Simulation summary

Zr₄CoBi₂ (110) surface (I4/mcm, No. 140) / r²SCAN / NH₃ adsorption energy ΔE_ads in the molecular state from r2SCAN -0.95 eV
Eu3Pb7 (Cmmm), (010) surface / r²SCAN / NH₃ adsorption energy ΔE_ads in the molecular state from r2SCAN -0.75 eV
Ce₃In₄Ge (211) surface (I4/mcm, No. 140) / r²SCAN / NH₃ adsorption energy ΔE_ads in the molecular state from r2SCAN -1.00 eV
CrB-type niobium monoboride (010) surface (Cmcm, No. 63) / r²SCAN / NH₃ adsorption energy ΔE_ads in the molecular state from r2SCAN -1.16 eV
Sr₃Cd₄Sn₄ (121) surface (Immm, No. 71) / r²SCAN / NH₃ adsorption energy ΔE_ads in the molecular state from r2SCAN -0.84 eV
Mn₂FeAl₃ (113) surface (P4/mmm, No. 123) / r²SCAN / NH₃ adsorption energy ΔE_ads in the molecular state from r2SCAN -1.09 eV